| crystal | space group | case | functional | result |
|---|---|---|---|---|
| Cu2HfAs2 | P-3m1 | Li_i×, 30-atom cell | HSE06 hybrid DFT | density of states within about 0.4 eV of the Fermi level 0.190 states/eV per atom |
| Fe4Pd3Pt2 | Imm2 | - | HSE06 hybrid DFT | density of states within about 0.4 eV of the Fermi level 0.306 states/eV per atom; spin polarisation near the Fermi level -21.67 % |